Computed values

With DFT-r2SCAN, we obtain for 4H-BaGeO3 in P63/mmc an atomic volume of 13 Å^3/atom.

Calculations on a (1 0 1)-oriented surface of KLi2Te4V in No. 121 with r2SCAN+rVV10 yield a surface energy of 0.3 J/m^2.